Computed values

## Pca2_1 Hf₀.₅Zr₀.₅O₂:(Gd,Ti) with 12.5% Gd and 6.25% Ti on the cation sublattice and 3.12% charge-compensating V_O on the O sublattice, stress-free, one quasi-random Hf13Zr13Gd4Ti2O62 cell, uniform polarization reversal through the tetragonal structure
r2SCAN+rVV10 results
remark: not checked against measurements; the polar phase is strongly distorted; the tetragonal structure is distorted; the reversed state isn't stable
barrier to reach the tetragonal phase: 32.0 meV per formula unit

## Pca2_1 Hf₀.₅Zr₀.₅O₂:(La,Y) with 6.25% La and 6.25% Y on the cation sublattice and 3.12% charge-compensating V_O on the O sublattice, stress-free, one quasi-random Hf14Zr14La2Y2O62 cell, uniform polarization reversal through the tetragonal structure
HSE06 on r2SCAN+rVV10 geometries results
remark: not checked against measurements; the tetragonal structure is distorted; the reversed state isn't stable
barrier to reach the tetragonal phase: 29.3 meV per formula unit